First-principles data

According to RPBE ΔSCF on r2SCAN+rVV10 geometries, a surface Ru atom (bonded to 9 Ru, and to N and C of the adsorbate; 0.1 Å below the adsorbate-free surface's top heavy atom; one of 2 alike) beside intact adsorbed 1,3-dimethylimidazol-2-ylidene on bare Ru(0001) surface (adsorbed at an areal density of 0.99/nm²) (remark: its lab check passed, but had no case like this) has a Ru 3d5/2 BE (vs. E$_{F}$, one-point calibration to experiment) of 279.95 eV and a Ru 3d5/2 chemical shift referenced to the substrate's own Ru 3d5/2 line of -0.04 eV.